- Y4Te3S4 in C2/m: r2SCAN+rVV10 energy above hull 0.0 meV/atom, cohesive energy 5.38 eV/atom, density 4.76 g/cm³, formation energy with spin-orbit coupling -1.991 eV/atom
- rhombohedral Sr3CaIrO6 in No. 167: r2SCAN zero point swelling 0.72 % of volume, volume at 300 K 14.47 Å³/atom, density at 300 K 6.17 g/cm³, static bulk modulus 113 GPa, bulk modulus at 0 K 110 GPa, bulk modulus at 300 K 107 GPa
- Ga2SbP in I-42d: r2SCAN + SOC (remark: The undoped crystal's own electrons and holes change the coefficient by 10 μV/K or more up to 10¹⁸ per cm³ at 900 K, and the second set's often at heavier doping and lower temperature too. Those values hang on the gap, and on giving electrons and holes the same relaxation time. r2SCAN usually makes a gap too narrow. HSE06 gives these bands a gap of 1.53 eV) undoped conductivity over relaxation time (a, 600 K) 0.00014 ×10¹⁸ per Ω m s, undoped conductivity over relaxation time (a, 900 K) 0.011 ×10¹⁸ per Ω m s, undoped conductivity over relaxation time (c, 600 K) 0.00013 ×10¹⁸ per Ω m s, undoped conductivity over relaxation time (c, 900 K) 0.010 ×10¹⁸ per Ω m s
- monoclinic PtN2Se2 in No. 12: r2SCAN+rVV10 rms displacement at 298 K (Pt, a) 0.067 Å, rms displacement at 298 K (Pt, b) 0.067 Å, rms displacement at 298 K (Pt, c) 0.095 Å, rms displacement at 298 K (N, a) 0.304 Å, rms displacement at 298 K (N, b) 0.376 Å, rms displacement at 298 K (N, c) 0.250 Å
- monoclinic gallium metaphosphate (GaP3O9) in No. 14: HSE06 electronic permittivity 2.24, refractive index 1.50, birefringence 0.014, reflectance below the gap 0.040, electronic polarisability 13.2 Å³ per formula unit
- monoclinic Cu2CdSiTe2S2 in No. 5: r2SCAN isochoric specific heat at 298 K 0.314 J/(g K)
- tetragonal AgHg2AlS4 in No. 121: r2SCAN vibrational free energy (50 K) 33 meV/atom, vibrational free energy (100 K) 26 meV/atom, vibrational free energy (200 K) 1 meV/atom, vibrational free energy (298 K) -33 meV/atom, vibrational free energy (600 K) -181 meV/atom, vibrational free energy (1000 K) -436 meV/atom
- rhombohedral CdIn4As4S in No. 160, conduction-band electrons: r2SCAN + SOC (remark: The undoped crystal's own electrons and holes change the coefficient by 10 μV/K or more up to 10¹⁸ per cm³ at 600 K and up to 10¹⁸ at 900 K, and the second set's often at heavier doping and lower temperature too. Those values hang on the gap, and on giving electrons and holes the same relaxation time. r2SCAN usually makes a gap too narrow. HSE06 gives these bands a gap of 0.39 eV) Seebeck coefficient at 600 K (doping 1e+18 per cm³) -124 μV/K, Seebeck coefficient at 600 K (doping 1e+19 per cm³) -74 μV/K
- RbKZn2Sb2 in P-3m1: r2SCAN+rVV10 rms displacement along one axis at 298 K (Rb) 0.147 Å, rms displacement along one axis at 298 K (K) 0.145 Å, rms displacement along one axis at 298 K (Zn) 0.118 Å, rms displacement along one axis at 298 K (Sb) 0.123 Å
- AuCl in I41/amd, electrons: r2SCAN + SOC Seebeck coefficient at 600 K (doping 1e+18 per cm³) -363 μV/K, Seebeck coefficient at 600 K (doping 1e+19 per cm³) -179 μV/K, Seebeck coefficient at 600 K (doping 1e+20 per cm³) -63 μV/K
- monoclinic BiGeF7 in No. 4, conduction-band electrons: HSE06 + SOC highest power factor over relaxation time (300 K) 3.5 ×10¹⁰ W/(m K² s), highest power factor over relaxation time (600 K) 9.2 ×10¹⁰ W/(m K² s), highest power factor over relaxation time (900 K) 15 ×10¹⁰ W/(m K² s)
- triclinic ordered Hf0.75Zr0.25O2 in No. 1: r2SCAN powder d 4.15 pm/V, largest d with pump and harmonic polarised alike 7.52 pm/V, Miller ratio 0.076 pm/V